At the r2SCAN+rVV10 level, a Zr atom (in C9H17N2Zr; bonded to 2 N and 5 C, and to 2 O of the surface) of the adsorbed product of the step O-H* + ZrCp(NMe2)3 → O-Zr(C5H5)(NMe2)2* + HNMe2 on hydroxylated monoclinic HfO2 (-111) facet with 2.3 terminal OH and 2.3 μ-OH groups per nm² (coverage 0.76 per nm²) (remark: the product may have lower forms) shows a shortest bond length Zr-N of 2.24 Å, a longest bond length Zr-N of 2.27 Å, a shortest bond length Zr-C of 2.59 Å, a longest bond length Zr-C of 2.62 Å, a shortest bond length Zr-O (to the surface) of 1.95 Å and a longest bond length Zr-O (to the surface) of 2.23 Å.